Calculated properties

| Crystal | Symmetry | System | lab value | Method | Remark | Theoretical E_gap [eV] |
|---|---|---|---|---|---|---|
| SbNO | Cc, #9 | - | - | evGW0@r2SCAN | - | 3.20 |
| PtZr₂S₂Se₄ | P3m1, #156 | - | - | rVV10 | doubtful: the gap is so narrow that the bands may be crossed or inverted | 0.10 |
| Lu₂O₂Te | P3̄m1, #164 | +0.5% biaxial strain in the (10-10) plane | - | HSE06 | - | 0.96 |
| K₅H₄F | R3̄m, #166 | +3.6% shear strain between [0001] and [11-20] | - | r2SCAN0 | - | 5.47 |
| ordered Ga₂Te₁.₅Se₁.₅ | P1, #1 | at 8 GPa | - | LDA | - | 0.82 |
| Ba6TiO8 | Fm-3m | - | - | HSEsol | - | 3.32 |
| MoSrF₆ | I4/m, #87 | -2% uniaxial strain along [110] | - | HSE06 | - | 2.25 |
| Pt2CoAl3 | P4/mmm | +1.5% uniaxial strain along [110] | - | r2SCAN+SOC | - | 0.00 |
| Bi4SeTe5 | R-3m | - | - | HISS | - | 0.83 |
| SnMgBr₆ | R3̄, #148 | +1.5% biaxial strain in the (0001) plane | - | HISS+SOC | - | 2.70 |
| Li₄Au | I4/mmm, #139 | - | - | HSE06 | - | 0.00 |
| BeGeAs₂ | I4̄2d, #122 | - | - | HSE06 | - | 1.28 |
| AgZnSr | P6̄m2, #187 | - | - | mBEEF | - | 0.00 |
| Mo₂WTa | C2/m, #12 | - | - | PBEsol | - | 0.00 |
| Al₂ScRb₃Sb₃H₃ | R3, #146 | - | - | r2SCAN0 | - | 3.21 |
| FeCeGe₃ | I4mm, #107 | at 7.5 GPa | FeCeGe3 (BaNiSn3 type, I4mm) at ambient pressure: band gap 0 eV (a metal, no gap) | HSE06 | - | 0.00 |
| AlHg₂CuTe₄ | I4̄2m, #121 | - | - | r2SCANh+SOC | - | 0.79 |
| MgMn2O8 | P-3m1 | - | - | HSE06+D3 | doubtful: it relaxed to a cell whose proportions differ from the given one's by over 8% | 3.04 |
| ordered Sc₀.₅Ga₀.₅N | P3̄m1, #164 | on the lattice of ScAlN2 | - | LDA | - | 0.35 |
| InGaS2Se | Cm | +0.75% biaxial strain in the (001) plane | - | LDA | - | 0.21 |
| In₆Zr | Fm3̄m, #225 | - | - | r2SCAN+D3(BJ)-ATM | - | 0.00 |
| ordered In₀.₈Al₀.₂P₀.₂Sb₀.₈ | R3m, #160 | - | - | HISS | doubtful | 0.31 |
| ZrBi₂CaO₆ | R3, #146 | at 3 GPa | - | HSE06 | - | 4.28 |
| WHfLi₂O₆ | R3̄, #148 | - | - | PBEsol | - | 2.85 |